Crystal & Space group & Theory & Magnetic moment per atom [μB per atom] \\
\hline
Sc$_{4}$PtC$_{2}$ & Cmcm, #63 & r2SCAN & 0.21 \\
CdIn$_{2}$NpCl$_{8}$ & P2/m, #10 & r2SCAN+U & 0.00 \\
Cs$_{2}$MoBrCl$_{6}$ & P-1, #2 & r2SCAN+U+rVV10 & 0.10 \\
V4Rh5Sb5 & I-4 & r2SCAN & 0.00 \\
K2PaU3O12 & R-3m & r2SCAN & 0.06 \\
Cs$_{2}$SrCrCl$_{6}$ & I4/mmm, #139 & r2SCAN+U+rVV10 & 0.00 \\
Mn2Ga4O9 & C2/c & r2SCAN+U & 0.00 \\
VPd$_{2}$Cu$_{2}$ & C2/m, #12 & r2SCAN & 0.00 \\
Tl2CaMnCl6 & R-3 & r2SCAN+U+rVV10 & 0.00 \\
Cs$_{2}$Ce$_{3}$S$_{6}$ & C2/m, #12 & r2SCAN+rVV10 & 0.18 \\
Fe$_{6}$AlGe & P4/mmm, #123 & r2SCAN & 1.88 \\
InPuF$_{6}$ & Fm-3m, #225 & r2SCAN & 0.62 \\